Computed values

Formula; Space group; Theory; Remark; Result
GaCo3; Immm; r2SCAN; -; "resistivity times mean free path along worst axis 10.4 ×10⁻¹⁶ Ω m²; spin polarisation of current 65 %"
TaNb14Sn; P4/mmm; r2SCAN; -; "reflectance (450 nm) 53 %; reflectance (550 nm) 54 %; reflectance (633 nm) 64 %; reflectance (650 nm) 65 %"
AgNa5Cl6; C2/m; HSE06; -; calculated band gap 4.85 eV
La4As2SeS; Imma; r2SCAN+rVV10; -; "field gradient Vzz (Se) 1.61 ×10²¹ V/m²; field gradient's asymmetry (Se) 0.26; field gradient Vzz (S) 0.64 ×10²¹ V/m²; field gradient's asymmetry (S) 0.19; quadrupole coupling size (S) 1.07 MHz; highest NQR line (S) 0.538 MHz"
CuFeSb4; P2/m; r2SCAN; -; bulk modulus 67 GPa
LaRhIrAl5; Imm2; r2SCAN; -; "permittivity at 633 nm (ε1) -4.0; permittivity at 633 nm (ε2) 15"
Ag5La; P6/mmm; r2SCAN; -; "plasma frequency 4.88 eV; rms Fermi velocity 6.70 ×10⁵ m/s; resistivity times mean free path 14.5 ×10⁻¹⁶ Ω m²; lowest plasma frequency 4.36 eV; highest plasma frequency 5.12 eV; resistivity times mean free path along best axis 13.6 ×10⁻¹⁶ Ω m²"
Cu4I2BrCl; I-42m; r2SCAN shifted to the HSE06 gap; -; "refractive index at long wavelengths 2.19; electronic permittivity 4.78; refractive index at 589 nm 2.31; birefringence at long wavelengths 0.004; birefringence at 589 nm 0.003; onset of direct absorption at 1 per μm 2.36 eV"
Ga3InIr4La2; P-4m2; r2SCAN; -; volume 19.6 Å³ per atom
Zn8ZrSc2; Immm; r2SCAN; -; volume 16.3 Å³ per atom
NaK2BP2; C2/m; r2SCAN+rVV10; -; elastic constant (C46) -1.1 GPa
C24H30N4O6P2; P-1; r2SCAN+rVV10; -; "nearest neighbours (H–O) 1.03 Å; nearest neighbours (H–N) 1.06 Å; nearest neighbours (C–H) 1.08 Å; nearest neighbours (C–N) 1.34 Å; nearest neighbours (C–C) 1.37 Å; nearest neighbours (P–O) 1.51 Å"
PrSmBr5; P21/m; r2SCAN+rVV10; -; mean electron mass 1.90 electron masses
ZrNbB3; Cmcm; r2SCAN; -; mean interband ε2 from 800 to 2500 nm 34
Eu2KCsSb2; P4mm; r2SCAN+rVV10; -; "energy above hull 45 meV/atom; cohesive energy 2.94 eV/atom; density 4.61 g/cm³; formation energy with spin-orbit coupling -0.923 eV/atom"
Sc6SbTe2; Pnma; r2SCAN; metallic, and in good metals electrons carry most of the heat; "bulk over shear modulus 1.64; longitudinal sound speed 5.15 km/s; transverse sound speed 2.99 km/s; mean sound speed 3.32 km/s; Debye temperature 343 K; minimum lattice thermal conductivity 0.75 W/(m K)"